{"formula": "HfO₂ (polar orthorhombic Pca2₁) doped with Be on 9.38% of the cation sublattice and charge-balanced by vacancies on 4.69% of O sites", "case": "stress-free, one quasi-random Hf29Be3O61 cell", "xc": "HSE06 hybrid DFT", "remark": "not checked against measurements; the polar phase is strongly distorted; a more distorted form of the stress-free polar phase is lower", "Hill bulk modulus [GPa]": 183, "Hill shear modulus [GPa]": 85}
{"formula": "Hf₀.₅Zr₀.₅O₂ (polar orthorhombic Pca2₁) doped with Al on 18.8% of the cation sublattice and charge-balanced by vacancies on 4.69% of O sites", "case": "stress-free, one quasi-random Hf13Zr13Al6O61 cell", "xc": "DFT-LDA", "remark": "not checked against measurements", "Hill bulk modulus [GPa]": 187, "Hill shear modulus [GPa]": 86}
{"formula": "ZrO₂ (polar orthorhombic, Pca2_1) co-doped with Al on 6.25% and Ga on 6.25% of cation sites, with charge-compensating vacancies on 3.12% of the O sublattice", "case": "stress-free, one quasi-random Zr28Al2Ga2O62 cell", "xc": "DFT-LDA", "remark": "not checked against measurements; the polar phase is strongly distorted", "Hill bulk modulus [GPa]": 196, "Hill shear modulus [GPa]": 70}
{"formula": "Hf₀.₂₅Zr₀.₇₅O₂ (polar orthorhombic Pca2₁) doped with Ca on 3.12% of the cation sublattice and charge-balanced by vacancies on 1.56% of O sites", "case": "stress-free, one quasi-random Zr24Hf7CaO63 cell", "xc": "DFT-LDA", "remark": "not checked against measurements", "Hill bulk modulus [GPa]": 223, "Hill shear modulus [GPa]": 104}
{"formula": "polar orthorhombic ZrO₂ (space group Pca2_1) with 3.12% of the cations replaced by Gd and 3.12% by Nb", "case": "stress-free, one quasi-random Zr30GdNbO64 cell", "xc": "r2SCAN meta-GGA", "remark": "not checked against measurements", "Hill bulk modulus [GPa]": 198, "Hill shear modulus [GPa]": 103}
{"formula": "monoclinic (P21/c) Hf0.5Zr0.5O2 with Be on 3.12% of the cation sites and compensating vacancies on 1.56% of the O sites", "case": "stress-free, one quasi-random Zr16Hf15BeO63 cell", "xc": "r2SCAN+rVV10", "remark": "not checked against measurements", "Hill bulk modulus [GPa]": 184, "Hill shear modulus [GPa]": 93}
{"formula": "polar orthorhombic ZrO₂ (space group Pca2_1) with 3.12% of the cations replaced by Ca and 6.25% by Ta", "case": "stress-free, one quasi-random Zr29Ta2CaO64 cell", "xc": "r2SCAN+rVV10", "remark": "not checked against measurements", "Hill bulk modulus [GPa]": 206, "Hill shear modulus [GPa]": 107}
{"formula": "polar orthorhombic ZrO₂ (space group Pca2_1) with 12.5% of the cations replaced by Y and 6.25% by W", "case": "stress-free, one quasi-random Zr26Y4W2O64 cell", "xc": "HSE06 hybrid DFT", "remark": "not checked against measurements", "Hill bulk modulus [GPa]": 174, "Hill shear modulus [GPa]": 91}
{"formula": "polar orthorhombic (Pca21) HfO2 with La on 12.5% of the cation sites, Ti on 6.25% of the cation sites and compensating vacancies on 3.12% of the O sites", "case": "stress-free, one quasi-random Hf26La4Ti2O62 cell", "xc": "r2SCAN+rVV10", "remark": "not checked against measurements; the polar phase is strongly distorted; uncertain, as one strain is very soft", "Hill bulk modulus [GPa]": 178, "Hill shear modulus [GPa]": 74}
{"formula": "polar orthorhombic (Pca21) HfO2 with Lu on 6.25% of the cation sites and compensating vacancies on 1.56% of the O sites", "case": "stress-free, one quasi-random Hf30Lu2O63 cell", "xc": "DFT (PBEsol)", "remark": "not checked against measurements", "Hill bulk modulus [GPa]": 215, "Hill shear modulus [GPa]": 105}
{"formula": "(La, Ta) co-doped monoclinic Hf₀.₅Zr₀.₅O₂ (P21/c) with 6.25% La and 6.25% Ta on the cation sites", "case": "stress-free, one quasi-random Hf14Zr14La2Ta2O64 cell", "xc": "r2SCAN+rVV10", "remark": "not checked against measurements", "Hill bulk modulus [GPa]": 152, "Hill shear modulus [GPa]": 87}
{"formula": "(Y, Ta) co-doped monoclinic Hf₀.₅Zr₀.₅O₂ (P21/c) with 3.12% Y and 3.12% Ta on the cation sites", "case": "stress-free, one quasi-random Hf15Zr15YTaO64 cell", "xc": "r2SCAN+rVV10", "remark": "not checked against measurements", "Hill bulk modulus [GPa]": 175, "Hill shear modulus [GPa]": 98}